Formula; Symmetry; System; Theory; Remark; Result; observed
tetragonal Mg2SnSiP4; I-4; -; PET-OMat-S (machine-learned potential); -; "polycrystalline shear modulus in the Voigt-Reuss-Hill approximation 31.84 GPa; Young's modulus (Voigt–Reuss–Hill average) 81.77 GPa; elastic tensor component C11 95.61 GPa; elastic tensor component C12 46.86 GPa; elastic tensor component C13 50.17 GPa; elastic tensor component C33 82.78 GPa"; -
rhombohedral CaNiF6; R-3; under uniaxial strain of +3% in the [1-100] direction; r2SCAN; -; "lattice parameter c 13.89 Å; density ρ 3.413 g/cm3; mean NN distance 1.837 Å; shortest Ni–neighbor distance in the first coordination shell 1.772 Å; maximum distance from Ni to its first-shell neighbors 1.774 Å; mean transverse normal strain -0.837 %"; -
Ta3W2V; P4/mmm; -; HSE03; without LO-TO splitting; highest optical phonon frequency at Γ 229 cm^-1; -
orthorhombic Si2CSn; Fmm2; -; mBJ; -; harmonic average of the effective mass of holes over crystal directions 0.301 m₀; -
orthorhombic TiGeO4; Pmn2_1; -; rMS-RPBEl; doubtful: it includes the strain energy of another functional's geometry; formation energy per atom -2.18 eV atom⁻¹; -
rhombohedral Rb2K2BeP2; R-3m; -; PBEsol; -; formation energy per atom -0.35 eV atom⁻¹; -
cubic BaSrMg; F-43m; fixed BaSrIn cell; PBEsol; -; calculated E_gap 0.00 eV; -
trigonal Nb6CN5; P-31m; -; HSE06; -; atomic volume 10.5 Å3/atom; -
tetragonal LaCo2SiAs; I4mm; -; r2SCAN; -; "density ρ 7.201 g/cm3; mean NN distance 2.477 Å; unit-cell parameter a 4.082 Å; lattice parameter c 9.959 Å; average distance from the As site to its 4 nearest neighbors 2.354 Å"; -
tetragonal NbNiGe; P4/nmm; fixed ZrNiGe cell; PBEsol; -; electrical resistivity at 300 K 63.1 μΩ-cm; -
trigonal Cd5MgS4Te2; P3m1; -; HSE06; -; formation energy per atom -0.81 eV atom⁻¹; -
tetragonal FeNiCu2; P4mm; -; r2SCAN; -; "unit-cell parameter a 2.524 Å; lattice parameter c 7.128 Å; density ρ 8.839 g/cm3; mean NN distance 2.495 Å"; -
A15 Ta3Au; Pm-3n; -; r2SCAN; -; "density ρ 17.37 g/cm3; mean NN distance 2.682 Å; unit-cell parameter a 5.210 Å; average distance from the Au site to its 12 nearest neighbors 2.913 Å"; a = 5.222 Å (Cr3Si type)
α-CdSO4; Pmn2_1; -; r2SCAN; -; "polycrystalline shear modulus in the Voigt-Reuss-Hill approximation 29.84 GPa; Young's modulus (Voigt–Reuss–Hill average) 78.46 GPa; Hill-averaged Poisson ratio 0.315; polycrystalline P-wave velocity 4.839 km/s; S-wave velocity of the polycrystalline material 2.516 km/s"; -
monoclinic GaAl2BN4; Pm; -; r2SCAN; -; electron band mass 0.41 m₀; -
monoclinic Ca2HfTiSb4; P2/m; -; PBEsol; -; bulk elastic modulus 60 GPa; -
In2SnO5; Cmcm; -; r2SCAN; without LO-TO splitting; highest optical phonon frequency at Γ 759 cm^-1; -
tetragonal Ta3W2Co; P4/mmm; -; SevenNet-l3i5 (machine-learned potential); -; bulk elastic modulus 247 GPa; -
Cd3ZnS2Se2; P3m1; -; r2SCAN; -; "softest optical mode frequency at q = 0 (negative if unstable) 32.13 cm^-1; directionally averaged lattice thermal conductivity κ_L at 300 K 6.998 W m⁻¹ K⁻¹; lattice thermal conductivity perpendicular to the c axis at 300 K 7.415 W m⁻¹ K⁻¹; phonon thermal conductivity along the c-axis at 300 K 6.163 W m⁻¹ K⁻¹; average κ_L at 300 K (isotopically pure) 7.215 W m⁻¹ K⁻¹"; -
SiO2; Ibam; -3.6% biaxial strain in the (010) plane, other dimensions held; PBEsol; -; low-frequency dielectric constant 4.8; unstrained SiO2 (amorphous, fused quartz): static permittivity = 3.9 (at 1 MHz)
monoclinic Ga3Al2As3P2; Cm; -; HSE06; without LO-TO splitting; highest optical phonon frequency at Γ 435 cm^-1; -
monoclinic Ag2In2Se3Te; C2; -; PBEsol; -; formation energy per atom -0.33 eV atom⁻¹; -
hexagonal PbTe; P6_3/mmc; -; PBEsol; -; bulk elastic modulus 43 GPa; PbTe (Fm-3m): bulk modulus = 41.1 GPa (303 K)
rhombohedral Mn3Ag3O4; R-3m; -; LDA; not the ground state; "D(E) averaged from about 0.2 eV below to about 0.2 eV above E_F 0.445 states/eV per atom; near-E_F spin polarization -61.78 %; maximum site-projected spin moment 4.006 μ_B"; -